r²SCAN+rVV10//rev-vdW-DF2 run on SiH3SiH2 adsorbed on Mo(110) precovered with 7.1 F per nm², 1.12 nm² cell (remark: the same calculation in rev-vdW-DF2 missed its lab check on clean surfaces; the layer rearranges into a higher form than its reference, and a lower one may exist; an adsorbate has partly split) finished: formation energy (against SiH4(g) and H2(g)) = -3.71 eV, change in adsorption energy from the clean surface (positive if weaker) = -1.24 eV